Computed values

According to r2SCAN meta-GGA, Al<sub>2</sub>O<sub>3</sub>/La<sub>2</sub>O<sub>3</sub>-doped TiO<sub>2</sub> glass (12.3 mol% Al<sub>2</sub>O<sub>3</sub> and 10.4 mol% La<sub>2</sub>O<sub>3</sub>) (remark: a learned potential made the glass) has a static relative permittivity ε<sub>r</sub> of 24.589.
At the r2SCAN+rVV10 level, Al<sub>0.9</sub>Si<sub>0.1</sub>ON<sub>0.37</sub> glass (remark: a learned potential made the glass) shows a harmonic c<sub>V</sub> at 100 K of 0.208 kJ/(kg K), a harmonic c<sub>V</sub> at 150 K of 0.379 kJ/(kg K), a harmonic c<sub>V</sub> at 200 K of 0.534 kJ/(kg K), a harmonic c<sub>V</sub> at 250 K of 0.664 kJ/(kg K), a harmonic c<sub>V</sub> at 300 K of 0.768 kJ/(kg K) and a harmonic c<sub>V</sub> at 400 K of 0.915 kJ/(kg K).
At the r2SCAN+rVV10 level, Bi<sub>2</sub>O<sub>3</sub>-HfO<sub>2</sub>-Ta<sub>2</sub>O<sub>5</sub> glass (38.7 mol% HfO<sub>2</sub> and 14.5 mol% Ta<sub>2</sub>O<sub>5</sub>, balance Bi<sub>2</sub>O<sub>3</sub>) (remark: a learned potential made the glass) shows a harmonic c<sub>V</sub> at 500 K of 0.283 kJ/(kg K) and a harmonic c<sub>V</sub> at 600 K of 0.291 kJ/(kg K).
At the r2SCAN+rVV10 level, Si<sub>0.9</sub>O<sub>0.1</sub> glass (density 2.385 g/cm³) (remark: a learned potential made the glass) shows a scalar pressure P of 1.6 GPa.
At the r2SCAN+rVV10 level, amorphous Zn62Al38 oxide (remark: a learned potential made the glass; this method failed its lab check; its conductivities tend to be low) shows a κ<sub>AF</sub> at 300 K of 0.789 W m-1 K-1 and a thermal diffusivity at 300 K of 0.311 mm²/s.
At the r2SCAN+rVV10 level, Hf<sub>0.67</sub>Si<sub>0.28</sub>Al<sub>0.05</sub>O<sub>0.79</sub>N<sub>0.79</sub> glass (remark: a learned potential made the glass; this method failed its lab check; its conductivities tend to be low) shows a vibrational thermal conductivity at 100 K in the Allen–Feldman model of 0.336 W m-1 K-1, a vibrational thermal conductivity at 150 K in the Allen–Feldman model of 0.462 W m-1 K-1, a vibrational thermal conductivity at 200 K in the Allen–Feldman model of 0.564 W m-1 K-1, a vibrational thermal conductivity at 250 K in the Allen–Feldman model of 0.642 W m-1 K-1, a vibrational thermal conductivity at 400 K in the Allen–Feldman model of 0.779 W m-1 K-1 and a vibrational thermal conductivity at 500 K in the Allen–Feldman model of 0.825 W m-1 K-1.
At the r2SCAN+rVV10 level, amorphous Si36Al35Ti22P7 oxide (remark: a learned potential made the glass) shows a mean Born effective charge (BEC) on aluminum atoms of 2.90 e, a mean Born effective charge (BEC) on oxygen atoms of -1.82 e, a mean Born effective charge (BEC) on phosphorus atoms of 3.72 e, a mean Born effective charge (BEC) on silicon atoms of 3.38 e and a mean Born effective charge (BEC) on titanium atoms of 4.06 e.
According to r2SCAN with HSE06's shift, Si<sub>0.83</sub>N<sub>0.07</sub>H<sub>0.1</sub> glass (density 2.344 g/cm³) (remark: a learned potential made the glass; this method failed a lab check: refractive index) has a n at 633 nm of 3.992.
At the r2SCAN+rVV10 level, Si<sub>0.67</sub>C<sub>0.08</sub>H<sub>0.25</sub> glass (density 2.216 g/cm³) (remark: a learned potential made the glass; the alloy has partly unmixed) shows a scalar pressure P of 2.7 GPa.
According to r2SCAN+rVV10, amorphous Hf64Si20Zr16 oxynitride with 12% N (remark: a learned potential made the glass; this method failed its lab check; its conductivities tend to be low) has a vibrational thermal conductivity at 600 K in the Allen–Feldman model of 0.900 W m-1 K-1.
At the r2SCAN with HSE06's shift level, amorphous Ta44W33Nb23 oxide (remark: a learned potential made the glass) shows a computed Tauc gap of 4.087 eV and a n at 633 nm of 1.996.
At the r2SCAN+rVV10 level, Y<sub>2</sub>O<sub>3</sub>-SiO<sub>2</sub>-B<sub>2</sub>O<sub>3</sub>-Al<sub>2</sub>O<sub>3</sub> glass (26.9 mol% Y<sub>2</sub>O<sub>3</sub>, 20.8 mol% B<sub>2</sub>O<sub>3</sub> and 6.2 mol% Al<sub>2</sub>O<sub>3</sub>, balance SiO<sub>2</sub>) (remark: a learned potential made the glass) shows an electronic dielectric constant of 2.99 and a total static dielectric constant of 10.4.